Calculated properties

Q: What does r²SCAN molecular dynamics give for the recoil ejection of Ga from the surface of GaN(0001) surface with F at three-quarter coverage with respect to the top Ga layer (Ga launched straight out along the surface normal, E_recoil = 15.05 eV, 3×Ga-N + 2×Ga-F bonds, 1.78 Å under the highest atom, A = 1.05 nm², T = 0 K, one run)?
A: The magnetic moment within the Ga's atomic spheres (at 8.36 fs) is 0.00 μB, the magnetic moment within the Ga's atomic spheres (at 17.52 fs) is 0.00 μB, the magnetic moment within the Ga's atomic spheres (at 26.14 fs) is 0.32 μB, the magnetic moment within the Ga's atomic spheres (at 37.35 fs) is 0.32 μB, the magnetic moment within the Ga's atomic spheres (at 49.13 fs) is 0.07 μB and the magnetic moment within the Ga's atomic spheres (at 59.23 fs) is 0.00 μB.